First-principles data

SiGe (R3), at 5 GPa / BLYP / DOS within ~0.2 eV of EF 0.133 states/eV per atom
Y2Ir2In (Immm) / HSE06 / DOS within ~0.2 eV of EF 0.454 states/eV per atom / polycrystalline shear modulus in the Voigt-Reuss-Hill approximation 41.29 GPa / isotropic Young's modulus in the Voigt–Reuss–Hill (VRH) scheme 111.6 GPa / ν (Hill average) 0.351 / longitudinal sound speed in the polycrystalline material 4.132 km/s / polycrystalline transverse sound velocity 1.979 km/s
Ba2VS2Se2 (I4/mmm) / HSE06 / DOS within ~0.2 eV of EF 0.213 states/eV per atom / spin polarization around the Fermi energy 98.91 % / maximum local spin moment 1.559 μB
Mn2FeIn (F-43m) / PBEsol+SOC (remark: not the ground state) / DOS within ~0.2 eV of EF 1.406 states/eV per atom / maximum local spin moment 3.322 μB / maximum on-site orbital magnetic moment (absolute value) 0.079 μB